Calculated properties

According to r2SCAN+rVV10, the band of the Si-O stretch of OH bonded to Si (mixed with the bend of OH bonded to Si; motion of the slab's own bonds; 2 modes per cell) at the reacting site before the step Mo(CO)6 → Mo(CO)5* + CO on hydroxylated (101) face of α-cristobalite SiO₂ with 4.9 OH nm⁻² present as single silanols (1.6 nm² per periodic cell) (remark: such values missed their lab check in r2SCAN+rVV10) has a ν̃_harm of the band's lowest-wavenumber component of 891 cm^-1, a highest harmonic frequency in the band of 916 cm^-1, a harmonic vibrational frequency for an electric field normal to the surface of 915 cm^-1 and a harmonic IR band position for light polarized parallel to the surface of 902 cm^-1.

At the r2SCAN+rVV10 level, the band of the antisymmetric Si-H stretch of SiH3 bonded to Ge (2 modes per cell) at the reacting site after the step SiH3CH3(g) → SiH3* + CH3* (at the two atoms of one dimer (bare Ge and bare Ge)) on Si(001)-(2×1):H surface (termination intact outside the sites involved) (2.4 nm² per periodic cell) (remark: the product may have lower forms) shows a ν̃_harm of the band's lowest-wavenumber component of 2212 cm^-1 and a highest harmonic frequency in the band of 2217 cm^-1.